{"compound": "amorphous In-Ga oxide (In:Ga = 1:2)", "system": "Ga atom (bonded to 5 O; 2.39 Å from the defect) at interstitial H (charge +1; as a hydroxyl; nearest metals Ga at 2.4 Å, In at 2.6 Å, In at 2.7 Å, In at 2.9 Å and Ga at 3.1 Å)", "method": "r2SCAN", "remark": "such values missed their lab check; a learned potential made the glass", "quadrupole coupling C_Q of ⁷¹Ga [MHz]": -15.7, "field-gradient asymmetry η": 0.66}